Simulation summary

Nb2GaC MAX phase in P63/mmc
functional: PBE
lattice constant a: 3.144 Å
lattice constant c: 13.59 Å
density: 7.639 g/cm³
mean distance to the nearest neighbour: 2.347 Å
experiment: a = 3.13, c = 13.56 Å, density = 7.73 g/cm³ (theoretical density from lattice parameters)

tetragonal IrCu7 in P4/mmm, uniaxial strain ε = -0.75% along [110]
functional: PBEsol
lattice constant a: 3.614 Å
lattice constant c: 7.237 Å
density: 11.19 g/cm³
mean distance to the nearest neighbour: 2.530 Å
shortest distance from Ir to its first shell of neighbours: 2.547 Å
longest distance from Ir to its first shell of neighbours: 2.590 Å